Formula & Space group & Method & Bulk modulus [GPa] \\
\hline
Cr3MgO24S6 & R3 & r2SCAN+U & 56 \\
LiAl(NH2)4 (lithium aluminum amide) & P21/c & r2SCAN+rVV10 & 16 \\